Computed values

Calculations on a bilayer of H-MoSTe (S-Mo-Te from the bottom) on H-MoSTe (Te-Mo-S from the bottom) in AbA BcB stacking (sites labeled bottom to top, uppercase for anions and lowercase for cations) with rev-vdW-DF2 (remark: not checked against measurements) yield a VBM energy with the top-side vacuum level set to zero of -3.894 eV and an E_CBM − E_vac (top side) of -3.664 eV.

Calculations on the reaction Ti* + 4 CF3COOH(g) → Ti vacancy holding 4 H + Ti(CF3COO)4(g) at a top Ti atom (originally bonded to 5 O) on clean (101) surface of anatase TiO₂ (cell area 1.55 nm²) with ωB97M-V//r2SCAN+rVV10 (remark: r2SCAN+rVV10 missed its lab check on which materials etch; the last uptake includes an O atom's return to its site) yield a ΔE_rxn per atom removed (overall reaction) of -0.50 eV.

With RPBE, we obtain for a single Nb adatom on Re(0001) (remark: the same calculation in r2SCAN+rVV10 missed its lab check on barriers) a hopping barrier along the easiest diffusion direction of 0.206 eV.

With TASK on r2SCAN geometries, we obtain for the F-43m InAs host with scandium incorporated at 1.56% of the indium lattice positions (2.8×10²⁰ cm⁻³) (neutral dopants in a periodic supercell, lattice constants fixed at the undoped r2SCAN+rVV10 values, without SOC) (remark: not checked against measurements) a number of free carriers each dopant contributes to the host bands of 0.00.